Computed values

## ordered Ta0.5Nb1.5CN (#187)
PBEsol results
room-temperature resistivity: 32 μΩ-cm

## KCaIrH6 (#216)
HSE06 results
effective mass of electrons: 0.57 m0

## NiAg2Sn2 (#187)
MS2 results
remark: doubtful: it includes the strain energy of another functional's geometry
formation energy per atom: -0.1 eV atom⁻¹

## BaIrSiO6 (P312), +2% uniaxial strain along [11-20], other dimensions held
HSE03 results
largest local magnetic moment (spin contribution): 1.350 Bohr magnetons
E_strain: 4.148 meV/atom
applied uniaxial stress (σ > 0 for tension): 4.790 GPa

## In5Al2As4P3 (#160), +4.5% shear strain between [1-100] and [0001]
r²SCAN results
remark: without LO-TO splitting
highest phonon wavenumber at q = 0 (without LO–TO splitting): 434 cm^-1

## LaCuSi (#194), -1.5% uniaxial strain along [11-20]
PET-OMat-S (machine-learned potential) results
remark: without LO-TO splitting
highest phonon wavenumber at q = 0 (without LO–TO splitting): 286 cm^-1

## WTi3Si3Ge (#6)
PBEsol results
θD from elastic constants: 422.1 K

## Al5N3P2 (#166)
PBEsol results
atomic volume: 11 Å3/atom